First-principles data

Crystal	Space group	System	Method	Remark	¹⁷⁷Hf isotropic hyperfine parameter a<sub>iso</sub> [MHz]	¹⁷⁷Hf dipolar HFC A<sub>dip</sub> (A∥ = A<sub>iso</sub> + 2A_dip) [MHz]
monoclinic hafnium oxide	P2<sub>1</sub>/c, no. 14	Ta-for-Hf substitution paired with a Sn-for-Hf substitution (TaHf–SnHf), charge 0, spin 1/2, about C1 symmetry, nucleus: Hf with 7 O at 2.05 to 2.24 Å, 3.96 Å from the atom with the most spin	HSE06	hardly checked against measurements for such a metal; this charge is never the stable one; the isotropic part lacks core polarization	7.14	0.72